Calculated properties

crystal  symmetry  case  method  d_min(In–Se), q = 0 [Å]  indium displacement from the lattice site in the 0 charge state [Å]  d_min(In–Se), q = -1 [Å]  indium displacement from the lattice site in the -1 charge state [Å]  d_min(In–Se), q = -2 [Å]  indium displacement from the lattice site in the -2 charge state [Å]
2H-molybdenum diselenide  P6₃/mmc, No. 194  point defect In_Mo  DD-RSH-CAM  2.67  0.08  2.66  0.07  2.64  0.09